{"compound": "Ca(OH)₂-II", "system": "conduction electrons", "method": "HSE06 + spin-orbit coupling", "Seebeck coefficient at 900 K (doping 1e+18 per cm³) [μV/K]": -543, "Seebeck coefficient at 900 K (doping 1e+19 per cm³) [μV/K]": -346, "Seebeck coefficient at 900 K (doping 1e+20 per cm³) [μV/K]": -163}
{"compound": "orthorhombic CaAu₂GeSe₄", "space_group": "No. 23", "system": "conduction electrons", "method": "r²SCAN + spin-orbit coupling", "Seebeck coefficient at 900 K (doping 1e+18 per cm³) [μV/K]": -597, "Seebeck coefficient at 900 K (doping 1e+19 per cm³) [μV/K]": -406, "Seebeck coefficient at 900 K (doping 1e+20 per cm³) [μV/K]": -218, "Seebeck coefficient at 900 K (doping 1e+21 per cm³) [μV/K]": -85}
{"compound": "Sr2PtHfO6", "space_group": "C2/m", "system": "holes", "method": "r²SCAN + spin-orbit coupling", "Seebeck coefficient at 900 K (doping 1e+18 per cm³) [μV/K]": 833, "Seebeck coefficient at 900 K (doping 1e+19 per cm³) [μV/K]": 635, "Seebeck coefficient at 900 K (doping 1e+20 per cm³) [μV/K]": 436, "Seebeck coefficient at 900 K (doping 1e+21 per cm³) [μV/K]": 237}
{"compound": "orthorhombic MgTe₂O₅", "space_group": "No. 60", "system": "conduction electrons", "method": "r²SCAN + spin-orbit coupling", "Seebeck coefficient at 900 K (doping 1e+18 per cm³) [μV/K]": -713, "Seebeck coefficient at 900 K (doping 1e+19 per cm³) [μV/K]": -515, "Seebeck coefficient at 900 K (doping 1e+20 per cm³) [μV/K]": -319, "Seebeck coefficient at 900 K (doping 1e+21 per cm³) [μV/K]": -139}
{"compound": "Sr4Bi6O19", "space_group": "I23", "system": "holes", "method": "r²SCAN + spin-orbit coupling", "remark": "The undoped crystal's own electrons and holes change the coefficient by 10 μV/K or more up to 10¹⁹ per cm³ at 600 K and up to 10²⁰ at 900 K, and the second set's often at heavier doping and lower temperature too. Those values, of which some even have their sign reversed, hang on the gap, and on giving electrons and holes the same relaxation time. r2SCAN usually makes a gap too narrow. HSE06 gives these bands a gap of 1.57 eV; The holes are so heavy that they may hop rather than move in bands, which the calculation assumes", "Seebeck coefficient at 900 K (doping 1e+18 per cm³) [μV/K]": -394, "Seebeck coefficient at 900 K (doping 1e+19 per cm³) [μV/K]": -443, "Seebeck coefficient at 900 K (doping 1e+20 per cm³) [μV/K]": 48, "Seebeck coefficient at 900 K (doping 1e+21 per cm³) [μV/K]": 209}
{"compound": "tetragonal Sr₈Sb₄OF₂", "space_group": "No. 139", "system": "positive charge carriers (holes)", "method": "r²SCAN + spin-orbit coupling", "Seebeck coefficient at 900 K (doping 1e+18 per cm³) [μV/K]": 579, "Seebeck coefficient at 900 K (doping 1e+19 per cm³) [μV/K]": 386, "Seebeck coefficient at 900 K (doping 1e+20 per cm³) [μV/K]": 205, "Seebeck coefficient at 900 K (doping 1e+21 per cm³) [μV/K]": 92}
{"compound": "Mg3SeS2", "space_group": "Immm", "system": "holes", "method": "HSE06 + spin-orbit coupling", "Seebeck coefficient at 900 K (doping 1e+18 per cm³) [μV/K]": 710, "Seebeck coefficient at 900 K (doping 1e+19 per cm³) [μV/K]": 512, "Seebeck coefficient at 900 K (doping 1e+20 per cm³) [μV/K]": 316, "Seebeck coefficient at 900 K (doping 1e+21 per cm³) [μV/K]": 144}
{"compound": "K2Cd2O3", "space_group": "P21/c", "system": "holes", "method": "HSE06 + spin-orbit coupling", "Seebeck coefficient at 900 K (doping 1e+18 per cm³) [μV/K]": 769, "Seebeck coefficient at 900 K (doping 1e+19 per cm³) [μV/K]": 571, "Seebeck coefficient at 900 K (doping 1e+20 per cm³) [μV/K]": 374, "Seebeck coefficient at 900 K (doping 1e+21 per cm³) [μV/K]": 189}